DFT results

C1b NiMnSb, (110)-oriented surface, 8.4 Å film
functional: MACE-MPA-0 (machine-learned potential)
surface formation energy: 1.09 J/m2